Calculated properties

Within PBEsol, FeCoAs4 (space group P2/m) (remark: doubtful: the average over energy may be far from the value at the Fermi level itself, and can even change the other way) is found to have a DOS near EF (about ±0.4 eV) of 0.378 states/eV per atom.

Within HSE06, V_{C}× in LaY2AlC (space group P4/mmm) (cell size N_atoms = 40) is found to have a DOS near EF (about ±0.4 eV) of 0.303 states/eV per atom.

Within GFN1-xTB (tight binding), 4H-NbSe2 (space group P-6m2) is found to have a DOS near EF (about ±0.4 eV) of 1.116 states/eV per atom.

Within PBEsol, Au_{Sb}× in SrAu4Sb (space group F-43m) (cell size N_atoms = 24) is found to have a DOS near EF (about ±0.4 eV) of 0.308 states/eV per atom.

V_{Zn}× (8-fold site) in Sc3Pt2Zn9 (space group C2/m) (cell size N_atoms = 28) was studied in r²SCAN, where its DOS near EF (about ±0.4 eV) equals 0.508 states/eV per atom.

Within HSE06, V_{Nb}× (site 7 of 7) in Nb13W3 (space group Amm2) (cell size N_atoms = 32) is found to have a DOS near EF (about ±0.4 eV) of 0.925 states/eV per atom.

Within HSEsol, SrMgGa (space group Pnma) is found to have a DOS near EF (about ±0.4 eV) of 0.537 states/eV per atom.

Pd4Pt4In (space group I4/mmm) was studied in N12, where its DOS near EF (about ±0.4 eV) equals 1.039 states/eV per atom and its mixing energy relative to Pt8In and Pd8In in the I4/mmm structure equals -25.61 meV atom⁻¹.